[r²SCAN] Al1 Co1 Cu1 (P2₁/m, No. 11), neutral Co vacancy (V_Co), 24-atom cell, from the pure elements: formation energy = 1.16 eV
[PET-OMAD-S (machine-learned potential)] CaSn2Bi2 (Cmcm), neutral Sn vacancy (site 1 of 2), 30-atom cell, from the pure elements (remark: doubtful: it relaxed to a cell whose proportions differ from the given one's by over 8%): formation energy = 0.60 eV
[GGA-PBEsol] Al4 N3 P1 (Cmc2₁, No. 36), neutral N vacancy (V_N) (site 2 of 2), 48-atom cell, from the pure elements: formation energy = 4.47 eV
[MS2] Pd2 S4 Sr1 (P2₁/m, No. 11), neutral S on the Pd site (S_Pd) (site 1 of 2), 28-atom cell, from the pure elements (remark: doubtful: it includes the strain energy of another functional's geometry): formation energy = 2.18 eV
[GGA-PBEsol] Hf6 N7 Ti1 (R3̄, No. 148), neutral interstitial H (Hᵢ), 28-atom cell, from the pure elements: formation energy = 1.49 eV
[SCAN] Li3TaO4 (P2/c), neutral Li vacancy (site 1 of 6), 48-atom cell, from the pure elements (remark: doubtful: it includes the strain energy of another functional's geometry): formation energy = 5.24 eV
[SG4] Ca2 Ru1 Zn3 (R3̄m, No. 166), neutral interstitial H (Hᵢ), 24-atom cell, from the pure elements (remark: doubtful: it includes the strain energy of another functional's geometry): formation energy = -0.31 eV
[r²SCAN] Ag2 Al2 Cu1 (Imm2, No. 44), neutral Cu on the Ag site (Cu_Ag) (next to 6 Ag, 2 Al and 4 Cu), 35-atom cell, from the pure elements: formation energy = 0.17 eV